When CsIn<sub>2</sub>Sn<sub>2</sub>Cl<sub>7</sub> (space group Imm2, #44) is calculated with r²SCAN+rVV10 shifted to the HSE06 gap, the refractive index in the long-wavelength limit is 2.18, the electronic dielectric constant is 4.74, the index of refraction n for 589 nm light is 2.45, the optical anisotropy Δn in the long-wavelength limit is 0.041, the birefringence at a wavelength of 589 nm is 0.057 and the optical absorption edge at 1 μm⁻¹ (direct transitions only) is 2.26 eV.